Crystal	System	Method	Remark	E(layer 4, under a dimer row) − E(layer 9) [eV]
clean Si(001)-(2×1) under −3.0% biaxial strain	neutral S atom on Si's site, 2.22 nm² cell	HSE06-D3(BJ)//r2SCAN+rVV10	r2SCAN+rVV10 missed its lab check; includes a rearrangement of the surface; its electronic state is in doubt; may include the trapping of the dopant's carrier	-1.42